## Pb4S3Te in Cm, P1 order with 46% unlike pairs
DFT (PBE) results
E_form: -0.5 eV/atom

## Sr2ZrNbO6 in I4/m
DFT (PBE) results
E_form: -3.1 eV/atom